DFT results

crystal, case, functional, remark, E − E_Pca2_1 [meV per formula unit]
t-phase Hf₀.₅Zr₀.₅O₂ (P42/nmc) doped with 3.12% Ta (cation-site basis) and 1.56% N (anion-site basis), "cell and ions relaxed to zero stress, single Zr₁₆Hf₁₅TaO₆₃N SQS cell", HSE06 on r2SCAN+rVV10 geometries, the same calculation in r2SCAN+rVV10 missed its lab check, 53.7